[DFT (r2SCAN)] La₂CoRuSi₂ (P4̄m2): electron occupation of the 5d subshell per lanthanum atom = 2.3, DOS-weighted average of E − E_F over occupied La 5d states = -1.95 eV, electron occupation of the 4f subshell per lanthanum atom = 0.2, DOS-weighted average of E − E_F over occupied La 4f states = -1.77 eV, electron occupation of the 3d subshell per cobalt atom = 7.9, DOS-weighted average of E − E_F over occupied Co 3d states = -1.74 eV
[DFT (r2SCAN)] Sc₂ZnGa₂ (P4/mbm): D(E_F) = 0.43 per eV per atom
[DFT (r2SCAN)] Sr3Ag2Si4 (C2/m): imaginary part of the dielectric constant due to interband transitions at 0.5 eV = 15, imaginary part of the dielectric constant due to interband transitions at 0.75 eV = 12, imaginary part of the dielectric constant due to interband transitions at 1 eV = 14, imaginary part of the dielectric constant due to interband transitions at 1.25 eV = 11, imaginary part of the dielectric constant due to interband transitions at 1.5 eV = 11, imaginary part of the dielectric constant due to interband transitions at 2 eV = 12
[DFT (r2SCAN)] LiCmOSe (P4/nmm): minimum Cm–O interatomic distance = 2.32 angstrom, Li–Se nearest-neighbor distance = 2.54 angstrom
[r²SCAN shifted to the HSE06 gap] K2Li2US4 (C2/m): RI at 589 nm (along c) = 1.98, RI (589 nm, ⊥ bc plane) = 2.06, refractive index at 589 nm for light polarized along b = 2.21
[DFT (r2SCAN)] HfCoIn5 (P4/mmm): magnetic moment per atom = 0.0 μ_B/atom
[DFT (r2SCAN)] SrY2S4 (I-42d): ΔE(VB1–VB2) = 0.00 eV
[DFT (r2SCAN)] EuSn(AsO₄)₂ (C2/m): As–O nearest-neighbor distance = 1.66 angstrom, Sn–O nearest-neighbor distance = 2.02 angstrom, Eu–O nearest-neighbor distance = 2.51 angstrom
[DFT (r2SCAN)] CoPt2 (I41/amd): magnetic moment at the Co site = 2.28 μB
[r²SCAN shifted to the HSE06 gap] BaNbF₆ (P1̄): RI at 589 nm (vibration direction 31° from b) = 1.58, n at 589 nm along the indicatrix axis 28° from the crystallographic c axis = 1.59, refractive index at 589 nm in a direction 46° from the a axis = 1.63
[DFT (r2SCAN)] MgCuAgAu (P4/nmm): calculated band gap E_g = 0.0 eV
[DFT (r2SCAN)] Ba₃In₂WO₉ (P3̄m1): K_0 = 142 GPa
[DFT (r2SCAN)] VCrC₂ (R3̄m) (remark: With all its spins parallel, the crystal lies 13 meV per spin above this order in r2SCAN, which is far more than in the model. So its spins don't follow the model, and none of these values can be relied on): average chromium spin moment with its induced spin polarisation included = 1.94 μB
[r²SCAN+rVV10] PtV2Te6 (C2/m): magnitude of the V spin magnetic moment with spin-orbit coupling = 1.81 μB
[DFT (r2SCAN)] MnCu₃Au₁₂ (P4/mmm): density of states at the Fermi level with spin-orbit coupling = 0.32 per eV per atom
[DFT (r2SCAN)] Ca₆CuAg₂ (Immm): Ag–Ag nearest-neighbor distance = 2.76 angstrom, Ca–Ag nearest-neighbor distance = 3.00 angstrom, Ca–Cu nearest-neighbor distance = 3.24 angstrom
[DFT (r2SCAN)] LuScO₃ (P6₃/mmc): elastic stiffness constant C11 = 281 GPa, elastic stiffness constant C12 = 148 GPa, elastic stiffness constant C13 = 113 GPa, elastic stiffness constant C33 = 244 GPa, elastic stiffness constant C44 = 88.0 GPa
[DFT (r2SCAN)] Ba₂IrCu (Amm2): D(E_F) = 0.24 per eV per atom
[r²SCAN+rVV10] Hf₂ZrS₆ (C2/m): electron occupation of the 5d subshell per hafnium atom = 2.6, electron occupation of the 4d subshell per zirconium atom = 2.6, electron occupation of the 3p subshell per sulfur atom = 4.6, barycentre of the filled part of the S 3p band referenced to the valence band edge E_v = -2.37 eV
[hybrid DFT (HSE06)] AgCuHgSnS₄ (I4̄): calculated lowest direct bandgap = 0.74 eV, calculated energy gap including spin-orbit interaction = 0.72 eV, calculated minimum direct band gap with spin-orbit coupling = 0.72 eV
[r²SCAN+rVV10] C₂₄H₂₄Cl₆Cu₂N₄O₈ (P1̄): enthalpy of formation = -0.3 eV per atom
[r²SCAN+rVV10] C8H9BrF3NO (P1): electron effective mass = 3.20 m₀
[r²SCAN+rVV10] Cs₂LiTaSe₄ (Fddd): cell volume per atom = 35 A^3/atom
[r²SCAN+rVV10] Cs₂BeSiS₄ (Fddd): electron occupation of the 5p subshell per cesium atom = 6.0, barycentre of the filled part of the Cs 5p band referenced to the valence band edge E_v = -7.71 eV, electron occupation of the 3p subshell per silicon atom = 2.2, electron occupation of the 3p subshell per sulfur atom = 4.8, barycentre of the filled part of the S 3p band referenced to the valence band edge E_v = -1.96 eV